DFT results

## NiSi in Pnma, Cl_i center, kick-out configuration with Cl on the Si site, in equilibrium with 1 bar HCl and 1 bar H2, provided no compound precipitates
r²SCAN results
remark: not checked against measurements; the small cell strains the interstitial, raising its energy
log10 of the chlorine solubility (atoms per host atom) at 100 °C: -81.1
log10 of the chlorine solubility (atoms per host atom) at 400 °C: -47.1
log10 of the chlorine solubility (atoms per host atom) at 800 °C: -31.3

## amorphous HfAl2O5, reaction Al-O + H2O → Al-OH + H-O of one molecule with one Al-O bond, at one 1.96 Å bond picked as typical, with the attacked Al bonded to 6 O, and the leaving O to 4 Al at angles of 92°, 102° and 166° to the bond
r²SCAN+rVV10 results
remark: a learned potential made the glass; other bonds change too; the molecule falls apart with no barrier
zero-point vibrational energy correction to the reaction energy (isolated molecule and bare glass as reactants): 0.17 eV

## normal spinel MgAl2O4, B_Al center
DD-RSH-CAM results
zero-phonon line for electron capture in charge state +1: 6.47 eV
lattice relaxation energy for electron capture by the +1 charge state: 1.61 eV
mean phonon energy ħω for electron capture at q = +1: 76 meV
lower limit on the Huang–Rhys factor for electron capture by a center of charge +1: 21.2
configuration-coordinate crossing-point barrier for electron capture by the +1 charge state: 3.67 eV
PL band maximum ħω_max for radiative capture of a CBM electron in charge state +1: 4.86 eV

## amorphous SiO2 with 4.1 OH/nm², tricarbonyl(1,3-cyclohexadiene)ruthenium adsorbed on a full inhibitor layer of acetic acid (bound by AcOH + OH* → C2H3O2* + H2O; 3.4 per nm²), less one molecule per cell,, 1.45 nm² supercell
transition-state theory on optB88-vdW//r²SCAN+rVV10 results
remark: not checked against measurements; one patch of a glass that a learned potential made; the slab has a lower form; with estimated vibrations
Arrhenius activation energy of molecular desorption at 250 °C: 0.75 eV
log10 of the molecular desorption rate constant in s⁻¹ at 150 °C: 9.1
log10 of the molecular desorption rate constant in s⁻¹ at 250 °C: 10.8
log10 of the molecular desorption rate constant in s⁻¹ at 350 °C: 12.0

## clean (0001) surface of ruthenium, reaction TiI4 → TiI3* + I*, 1.01 nm² supercell
RPBE//r²SCAN+rVV10 results
remark: r2SCAN+rVV10 missed its lab check on barriers; a lower path may exist
ΔETS (vs. separated reactants): -2.88 eV

## surface-bound C2H2 on aluminum-terminated Al3Ti(110)
rev-vdW-DF2 results
nearest surface Al distance from adsorbate C: 2.03 Å
nearest surface Ti distance from adsorbate C: 2.19 Å
adsorbate C–H bond length: 1.10 Å
d(C–C) in the adsorbate: 1.48 Å

## monoclinic HfO2 in P21/c, Sn migration by the interstitial mechanism, path: the lowest for long-range travel within one plane, charge +4
GGA-PBEsol results
remark: a rival form or path lies close; not checked against measurements
lowest principal value of the elastic dipole difference, saddle point minus orientation-averaged ground state (positive = expansive): 2.9 eV
middle eigenvalue of ΔP = P_saddle − ⟨P_ground state⟩, with ⟨ ⟩ the average over orientations (positive for lattice expansion): 9.1 eV
highest principal value of the activation elastic dipole tensor (saddle point minus orientation-averaged ground state, positive for expansion): 18.3 eV

## LiPt in P-6m2, Fuchs–Sondheimer p = 0, no grain-boundary scattering, averaged over orientations
r²SCAN + a Boltzmann size-effect model results
remark: not checked against measurements; its bulk resistivity comes from a calculation that missed its lab check
resistivity of a 5 nm wide square wire at 295 K: 40.9 micro-ohm cm
resistivity of a 10 nm wide square wire at 295 K: 23.5 micro-ohm cm
resistivity of a 20 nm wide square wire at 295 K: 14.7 micro-ohm cm
resistivity of a 50 nm wide square wire at 295 K: 9.40 micro-ohm cm

## gaseous SiMe3(SH)⁺, doublet, cation of: trimethyl(sulfanyl)silane
ωB97X-D3(BJ) results
shortest center-to-ligand Si-C distance: 1.842 Å
longest center-to-ligand Si–C distance: 1.849 Å
R_Si–S: 2.309 Å
carbon–silicon–carbon angle: 116 degrees
minimum bond angle θ(C–Si–S): 101 degrees
maximum C-Si-S angle: 102 degrees

## gas-phase reaction Ir(OAc)3 → Ir(OAc)2 + OAc
a collision-limit estimate on PBE0-D3(BJ) results
remark: not checked against measurements
common logarithm of an upper bound on the high-pressure-limit rate constant in s⁻¹ at 200 °C: -13.9
common logarithm of an upper bound on the high-pressure-limit rate constant in s⁻¹ at 300 °C: -7.9
common logarithm of an upper bound on the high-pressure-limit rate constant in s⁻¹ at 400 °C: -3.8

## Si(100)-(2×1), with one Br on each dimer atom, etch step (*Si)2(*SiBr)SiBr + HBr(g) → (*Si)2SiBr2 + *SiHBr (HBr breaking the Si-Si dimer bond), 1.18 nm² cell
RPBE//r²SCAN+rVV10 results
remark: r2SCAN+rVV10 missed its lab check on barriers
intrinsic activation energy (relative to the adsorbed reactant): 2.68 eV
apparent activation barrier relative to the separated reactants: 2.74 eV
activation energy of the reverse reaction: 1.22 eV
highest overall barrier between any state and a later state on the energy profile: 2.74 eV

## otherwise H-covered 3C-SiC(001)-2×1, band of the bend of CH bonded to C and Si (the higher in wavenumber of 2 such; one mode per cell) at the reacting site after the step C2H2(g) → C2H2* (at the two atoms of one dimer (bare Si and bare Si)), cell area 1.5 nm²
rev-vdW-DF2 results
remark: not checked against measurements; the product may have lower forms
out-of-plane IR intensity per cell: 0.0 km/mol

## an O vacancy with added 2 F near the interface of amorphous Al2O3 on amorphous InGaZn4O7, 0.2 Å into the amorphous Al2O3 from interface 1
r²SCAN results
remark: one site in one model; one charge is only metastable; the glass itself may hold the carrier; the same calculation in HSE06 missed its lab check
Fermi level above the amorphous InGaZn4O7 VBM at which charge states +1 and 0 have equal formation energy: -0.02 eV

## SiMe2Cl2 adsorbed on β-Si3N4(0001) with 6.0 NH2 and 6.0 NH per nm², 0.67 intact molecules per nm²
r²SCAN+rVV10 results
shortest nonbonded Cl···H distance between adsorbate Cl and surface H: 2.66 Å
largest Si-Cl bond length change, adsorbed minus free molecule: 0.020 Å

## single Cu adatom on one layer of pseudomorphic Ta on W(110)
transition-state theory on RPBE with r²SCAN+rVV10's prefactor results
remark: not checked against measurements; the added element's arrangement is assumed
site-to-site jump frequency per path along the easiest direction at 25 °C: 7.6e+07 s⁻¹
site-to-site jump frequency per path along the easiest direction at 100 °C: 5.2e+08 s⁻¹
site-to-site jump frequency per path along the easiest direction at 250 °C: 4.7e+09 s⁻¹
site-to-site jump frequency per path along the easiest direction at 400 °C: 1.6e+10 s⁻¹

## one H atom on free-standing graphene with a six-atom hole (one ring)
r²SCAN+rVV10 results
remark: barely checked against measurements
binding energy Eb at the lowest-energy site (with respect to the isolated atom, positive for binding): 4.93 eV
energy relative to ½ H2 (at its deepest site): -2.61 eV
energy relative to an adatom on the pristine sheet (at its deepest site): -4.08 eV